Simulation summary

With DFT (PBEsol), we obtain for CsKLi2ZrS4 (P2, no. 3) a lowest zone-center optical phonon frequency (negative if imaginary) of 15.99 cm⁻¹, a direction-averaged optical dielectric constant of 3.822 and an orientationally averaged refractive index in the long-wavelength limit of 1.955. Calculations on Pb3SSe2 (C2/c, no. 15) with optB88-vdW yield a lowest zone-center optical phonon frequency (negative if imaginary) of 37.21 cm⁻¹. Calculations on Hf3Se4Te2 (C2/m, no. 12) with r2SCAN+D3(BJ) yield a lowest zone-center optical phonon frequency (negative if imaginary) of 50.31 cm⁻¹. Calculations on ordered Ga0.8Al0.2N (I-4, no. 82) with r2SCAN meta-GGA yield a lowest zone-center optical phonon frequency (negative if imaginary) of 198.3 cm⁻¹, an average κ_L at 300 K of 114.2 W/(m K), an in-plane (⊥ c) lattice thermal conductivity at 300 K of 117.0 W/(m K), a phonon thermal conductivity along the c-axis at 300 K of 108.7 W/(m K) and an average lattice thermal conductivity of the isotopically pure crystal at 300 K of 122.7 W/(m K).